We ran r2SCAN+rVV10 on Bi2In3S7 [Cmc2_1, orthorhombic] and found that its √⟨u²⟩ per Cartesian component for Bi at 298 K is 0.130 Å, its √⟨u²⟩ per Cartesian component for In at 298 K is 0.137 Å and its √⟨u²⟩ per Cartesian component for S at 298 K is 0.134 Å. We ran r2SCAN with spin–orbit coupling on CrFeCoGe [Imm2, orthorhombic] and found that its orbital moment of Cr for a-axis magnetisation is -0.005 μB, its orbital moment of Fe for a-axis magnetisation is 0.033 μB, its Cr orbital moment for magnetization along the c axis is -0.008 μB and its Fe orbital moment for magnetization along the c axis is 0.037 μB. When Nb replacing Ti (Nb_Ti) in TiGeO4 [Cmmm, orthorhombic] (at the defect's most favorable μ limit) is calculated with r2SCAN with HSE06 band edges (remark: further charges may be stable), the defect formation energy E^f for a mid-gap Fermi level is -1.01 eV. When KBiO2 [C2/c, monoclinic] is calculated with r2SCAN, the O rms displacement from equilibrium along a, ⟨u_a²⟩^(1/2), at 298 K is 0.113 Å, the rms displacement of O along the b axis at 298 K is 0.150 Å and the root-mean-square displacement of oxygen along the c axis at 298 K is 0.107 Å. We ran r2SCAN+rVV10 on K3Tm3NpS8 [R-3m, rhombohedral] and found that its absolute local spin moment on Np with SOC included and 4f moments omitted is 2.77 μB. We ran r2SCAN with spin–orbit coupling on Co5Ni [Cmmm, orthorhombic] and found that its Ni orbital moment for magnetization along the b axis is 0.045 μB. When Ca4TaN4 [P-1] is calculated with r2SCAN shifted to the HSE06 gap, the refractive index n (λ → ∞) is 2.63, the high-frequency dielectric constant ε∞ is 6.91, the n(589 nm) is 2.28, the zero-frequency electronic birefringence Δn(0) is 0.132, the birefringence at a wavelength of 589 nm is 0.211 and the photon energy at which the direct absorption coefficient reaches 1 μm⁻¹ is 1.10 eV. We ran r2SCAN with spin–orbit coupling on MoCrIr6 [P-6m2, hexagonal] and found that its anisotropy constant K is -5.42 MJ/m³ and its magnetic anisotropy energy (MAE) is -3.8 meV per magnetic atom.